Simulation summary

compound & symmetry & case & experiment & theory & 589 nm refractive index with excitonic contributions included \\
\hline
cubic diamond (C) & - & -1.2% biaxial strain in the (110) plane & unstrained C (diamond, Fd-3m): refractive index = 2.42 (at 514.5 nm) & HSE06+BSE & 2.506 \\
GaAl$_3$N$_4$ & R$\bar{3}$m, #166 & +1.5% uniaxial strain along [1-100] & - & HSE06+BSE & 2.401 \\
CaIn$_2$SnO$_6$ & R3, #146 & +1.5% biaxial strain in the (10-10) plane & - & HSE06+BSE & 2.118 \\
ScGaN2 & Pmn21 & on the lattice of ScInN2 & - & HSE06+BSE & 2.809 \\
GeSiO$_4$ & Cmmm, #65 & -3% biaxial strain in the (001) plane & - & HSE06+BSE & 1.913 \\
zinc-blende BeS & F-43m & +2% biaxial strain in the (111) plane & - & HSE06+BSE & 2.494 \\
RbLaO$_2$ & P6$_3$/mmc, #194 & on the lattice of KLaO2 & - & HSE06+BSE & 1.975 \\
MgIn$_2$ZnF$_6$ & Fm$\bar{3}$m, #225 & - & - & G0W0+BSE & 1.972 \\